First-principles data

Task: estimate the DFT (PBEsol) result for a neutral O vacancy (3-fold site) in NiVO4 (C2/c) (36-atom cell).
Answer: mean outward shift of the defect site's first shell of neighbours -0.171 Å and largest shift of a host atom 2.760 Å

Q: What does DFT (PBEsol) give for the (001) facet of orthorhombic Mg8AuAl2 (Immm) (thickness t = 21.4 Å)?
A: The work function is 3.94 eV.

Q: What does HSE06 hybrid DFT give for the (110) surface of Tl2Cu2GeTe4 (Fmm2) (12.4 Å film)?
A: The calculated band gap is 1.30 eV.

Task: estimate the TPSSh result for Sb substituting for Bi in rhombohedral BiAlO3 (R3c) (12.5% Sb).
Answer: calculated widest gap near the Fermi level 3.554 eV and calculated gap between filled and empty levels 3.554 eV